First-principles data

r²SCAN gives a nanosheet of GeBiInTe₄ an average distance from each atom to its closest neighbor of 2.975 angstrom, a thickness d from the bottommost to the topmost atom of 10.69 angstrom, a unit-cell edge length a of 4.305 angstrom and an average distance from the In site to its 6 nearest neighbors of 3.037 angstrom.

PBE predicts that HfZr₃Si₃Ge (Pm, monoclinic) (on the lattice of HfTi3Si3Ge) has an average distance from each atom to its closest neighbor of 2.524 angstrom and an average distance from the Zr site to its 7 nearest neighbors of 2.684 angstrom.